DFT results

EAM (force field) gives FeNiPd in Ama2 (remark: doubtful: it relaxed to a cell whose proportions differ from the given one's by over 8%; without LO-TO splitting) a top optical phonon of 287 cm-1.

r²SCAN predicts that CoNi₄ in Immm has a density of 9.248 g/cm³, a mean distance to the nearest neighbour of 2.441 Å, a lattice constant a of 2.445 Å, a lattice constant b of 3.523 Å, a lattice constant c of 12.24 Å and a mean distance from the Co site to its 12 nearest neighbours of 2.460 Å.

OFR2 predicts that Zr2S in P63/mmc (at 10 GPa) has a density of states within about 0.2 eV of the Fermi level of 0.422 states/eV per atom.

HSE06 predicts that AlPd₂SrZn in I-4m2 has an energy of formation of -0.71 eV/atom.

SevenNet-0 (machine-learned potential) predicts that CoPd₅ in P-6m2 (+1.6% (0001) biaxial strain) has an energy relative to the unstrained cell of 6.440 meV/atom and a mean in-plane stress, positive in tension of 4.114 GPa.

HISS predicts that Al₂C₂Ta in Immm has a density of states within about 0.2 eV of the Fermi level of 0.216 states/eV per atom, a shear modulus (Hill average) of 108.3 GPa, a Young's modulus (Hill average) of 277.0 GPa, a Poisson's ratio (Hill average) of 0.278, a longitudinal speed of sound in a polycrystal of 6.925 km/s and a transverse speed of sound in a polycrystal of 3.839 km/s.

HSE06+BSE gives Sr3PbTi2O9 in P-3m1 a binding energy of the lowest direct exciton of 0.643 eV, an energy of the lowest bright exciton of 3.664 eV, an onset of strong absorption (10 per μm) of 3.623 eV, a reflectance at 589 nm of 16.27 % and a refractive index at 589 nm of 2.352.

optB86b-vdW gives InMgRhZr in F-43m a bulk modulus of 122 GPa.